Calculated properties

OH-terminated α-cristobalite SiO₂(101), 4.9 single SiOH/nm², reaction O-H* + SiMe(OMe)3 → O-SiMe(OMe)2* + MeOH (first ligand exchange), 1.63 nm² cell | r2SCAN+rVV10 (remark: not checked against measurements) | adsorption energy before reaction (negative if bound): -1.08 eV | energy of the separated products relative to the separated reactants: -0.72 eV | energy change from the separated reactants to the separated products, at the energetically preferred site found: -0.82 eV | ΔE_rxn from the separated reactants to the adsorbed products, prior to desorption: -1.08 eV | E_des (product): 0.36 eV